{"compound": "Zn2Si2PSbAs2", "space_group": "C2", "method": "HSE06", "electron effective mass [m_0]": 0.22}